Zn₅Ir₆Al [Immm], +1% uniaxial deformation along [100] | HSE06 hybrid DFT | calculated electronic band gap: 0.00 eV